Simulation summary

Compound, Space group, Functional, Calculated band gap Eg [eV]
YAgO2, R-3m, DD-r2SCANH with spin-orbit coupling, 4.54